DFT results

Calculations on the (31-43) twin boundary in hcp Os with RPBE (remark: the same calculation in r2SCAN missed its lab check) yield a grain-boundary energy, γGB of 2.428 J m⁻².
With ωB97M-V/SMD//B3LYP-D4, we obtain for the second transition state in the aqueous cleavage of the Sn-O bond of Sn(OH)3-OZn(OH)(H2O)2 (a cluster model of an oxide of In, Ga, Zn or Sn, such as IGZO or ITO) by H3PO4 (3 further explicit waters, etchant at 1 mol/L, a path on which the metal first binds the new group; at this point: H transfer) a Wiberg bond index (WBI) for the Sn-O bond to the departing group of 0.28, an IAO charge on the central Sn atom of 1.93 e and a partial charge on the leaving oxygen from intrinsic atomic orbital analysis of -0.85 e.
With optB88-vdW//rev-vdW-DF2, we obtain for the dissociation of adsorbed Mo(NH)Cl3 into adsorbed Mo(NH)Cl2 and Cl on Mo/N-terminated β-Mo2N(001) (remark: this method puts whole depositions too far uphill; the program warned about an electronic state) a reaction energy with each species adsorbed separately of 0.19 eV.
With r2SCAN+rVV10//rev-vdW-DF2, we obtain for solid CCl3F3Si (SMILES FC(F)(F)[Si](Cl)(Cl)Cl) (molecular crystal, space group C2/m, Z = 2 in the primitive cell) (remark: the same calculation in rev-vdW-DF2 missed its lab check on differences between like compounds) a sublimation energy at 0 K without ZPE of 52.0 kJ/mol and a sublimation enthalpy ΔH_sub at 298 K of 47.1 kJ/mol.
Calculations on a single Mo adatom on W(110) with Au in a quarter of its top layer with RPBE (remark: not checked against measurements; the added element's arrangement is assumed) yield a lowest hopping diffusion barrier of 1.734 eV and a barrier for replacement of a surface-layer atom by the adatom (exchange process) of 0.866 eV.
With LDA, we obtain for rutile TiO2 with 2 Ti replaced by Al and 1 oxygen vacancy in a supercell of 16 formula units (most stable configuration found, (001)-oriented film, +2% in-plane biaxial strain, Cm symmetry, axes of the ideal rutile cell, a ≤ b) (remark: the same calculation in r2SCAN+rVV10 missed its lab check; the rutile cell can't hold a distortion that may lower it; the cell is polar, so this may be a frozen ferroelectric's response; r2SCAN+rVV10 missed a lab check of how strain shifts anatase's soft mode; undoped rutile TiO2 comes out much too soft) a frequency of the soft mode polarized along a of 44 cm^-1, a b-axis soft-mode frequency of 44 cm^-1, a soft-mode frequency (E ∥ c) of 44 cm^-1, a soft-mode dielectric strength normalised to the sum over all polar phonons (E ∥ a) of 0.56, a soft-mode dielectric strength normalised to the sum over all polar phonons (E ∥ b) of 0.56 and a fraction of the c-axis ionic permittivity due to the soft mode of 0.48.
With HSE06-D3(BJ) on r2SCAN+rVV10 geometries, we obtain for defect-free freestanding graphene with one O atom on it (remark: barely checked against measurements) an E(host) + E(free atom) − E(host + atom) at the lowest-energy site of 1.60 eV and an energy relative to ½ O2 (at its deepest site) of 1.08 eV.
Calculations on an O atom (bonded to 2 In and 2 Zn; 2.68 Å from the defect) at interstitial H (charge -1; as H on metal; nearest metals Zn at 1.7 Å, In at 1.9 Å, Zn at 2.9 Å, In at 2.9 Å and In at 3.4 Å) in a-InGaZnO4 (low density, 5.53 g/cc) with HSE06 on r2SCAN geometries (remark: such values missed their lab check; a learned potential made the glass; usually not the lowest form at this charge) yield a NQCC C_Q for ¹⁷O of 1.80 MHz.